- K3Na6AsP2 (space group #71): HSEsol computed bandgap energy 1.49 eV
- TaTiFe4 (space group #216): DFT-PBEsol heat of formation -0.29 eV atom⁻¹
- Ca4BiTe2Br (space group I4/mmm): PBEsol+D3 (remark: without LO-TO splitting) highest Γ-point phonon frequency 191 1/cm
- Be2Si2P3As (space group C2): DFT (LDA) conduction-band effective mass 0.31 m_e